Calculated properties

SiOCH model surface of methylated a-SiO2 (2.8 Si-CH3/nm², 1.4 OH/nm²), (2,4-dimethylpentadienyl)(ethylcyclopentadienyl)ruthenium adsorbed on a full inhibitor layer of butylphosphonic acid (bound by BuPO3H2 + OH* → PC4H10O3* + H2O; 0.7 per nm²), slab cell with a surface area of 1.45 nm² | r²SCAN+rVV10 (remark: not checked against measurements; one patch of a glass that a learned potential made; the slab may have a lower form) | molecular adsorption energy (negative if bound): -0.86 eV